Simulation summary

| Compound | Case | Method | Remark | Energy of molecular adsorption, with negative values meaning bound [eV] |
|---|---|---|---|---|
| a-SiO2 slab with 4.1 surface OH per nm² | (cyclopentadienyl)indium adsorbed on a full inhibitor layer of (dimethylamino)trimethylsilane (bound by SiMe3(NMe2) + H* → SiC3H9* + C2H7N; 2.8 per nm²), less one molecule per cell,, 1.45 nm² of surface per supercell | optB88-vdW//r2SCAN+rVV10 | not checked against measurements; one patch of a glass that a learned potential made; the slab has a lower form | -0.76 |